Simulation summary

According to HSE06, TaMoPd10 (space group C2/m, no. 12) has a D(E) averaged from about 0.4 eV below to about 0.4 eV above E_F of 0.463 states/eV per atom. At the HISS level, ZrSnS4 (space group Cm) shows a theoretical energy band gap of 2.22 eV.